r2SCAN run on LaMg6Ag2 (P4/mmm) finished: wavelength (dip in reflectance) = 620 nm, reflectance (dip in reflectance) = 73 %
r2SCAN run on FeRhCu2 (I-4m2) finished: wavelength (dip in reflectance) = 550 nm, reflectance (dip in reflectance) = 58 %
r2SCAN run on Sc2PtAu (Amm2) finished: wavelength (dip in reflectance) = 400 nm, reflectance (dip in reflectance) = 38 %
r2SCAN run on ZrNbC2 (R-3m) finished: wavelength (dip in reflectance) = 630 nm, reflectance (dip in reflectance) = 28 %
r2SCAN run on YPt4Ge12 (Im-3) finished: wavelength (dip in reflectance) = 600 nm, reflectance (dip in reflectance) = 45 %
r2SCAN run on La2GeSi (Amm2) finished: wavelength (dip in reflectance) = 460 nm, reflectance (dip in reflectance) = 42 %
r2SCAN run on RuIrO4 (Cmmm) finished: wavelength (dip in reflectance) = 490 nm, reflectance (dip in reflectance) = 13 %
r2SCAN run on MgTiRuIr (F-43m) finished: wavelength (dip in reflectance) = 530 nm, reflectance (dip in reflectance) = 46 %
r2SCAN run on C14 TmMg2 finished: wavelength (dip in reflectance) = 560 nm, reflectance (dip in reflectance) = 46 %
r2SCAN run on Sc2Pt9Zn (P4/mmm) finished: wavelength (dip in reflectance) = 700 nm, reflectance (dip in reflectance) = 51 %
r2SCAN run on Cu8SeS5 (F-43m) finished: wavelength (dip in reflectance) = 660 nm, reflectance (dip in reflectance) = 4 %
r2SCAN run on Y3RhPt2In3 (P-62m) finished: wavelength (dip in reflectance) = 550 nm, reflectance (dip in reflectance) = 42 %
r2SCAN run on ScFeCo4 (F-43m) finished: wavelength (dip in reflectance) = 560 nm, reflectance (dip in reflectance) = 56 %
r2SCAN run on Ni4Sb3As (P-6m2) finished: wavelength (dip in reflectance) = 440 nm, reflectance (dip in reflectance) = 34 %
r2SCAN run on YTiRh2 (P4/mmm) finished: wavelength (dip in reflectance) = 620 nm, reflectance (dip in reflectance) = 47 %
r2SCAN run on Mg15Hf (P-6m2) finished: wavelength (dip in reflectance) = 530 nm, reflectance (dip in reflectance) = 78 %
r2SCAN run on YAgGe (P-62m) finished: wavelength (dip in reflectance) = 470 nm, reflectance (dip in reflectance) = 46 %
r2SCAN run on Zr5MnRu4 (P4/mmm) finished: wavelength (dip in reflectance) = 440 nm, reflectance (dip in reflectance) = 47 %
r2SCAN run on SrNi2BiSb (P21/m) finished: wavelength (dip in reflectance) = 480 nm, reflectance (dip in reflectance) = 31 %
r2SCAN run on Hf2GaBi3 (P-4m2) finished: wavelength (dip in reflectance) = 620 nm, reflectance (dip in reflectance) = 48 %
r2SCAN run on CrMnCo2 (P4/mmm) finished: wavelength (dip in reflectance) = 400 nm, reflectance (dip in reflectance) = 56 %
r2SCAN run on Ta5Ru6Zn (Cmmm) finished: wavelength (dip in reflectance) = 620 nm, reflectance (dip in reflectance) = 51 %
r2SCAN run on SmB2C2 (P4/mbm) finished: wavelength (dip in reflectance) = 470 nm, reflectance (dip in reflectance) = 19 %
r2SCAN run on MgNi3Zn2 (P4/mmm) finished: wavelength (dip in reflectance) = 410 nm, reflectance (dip in reflectance) = 31 %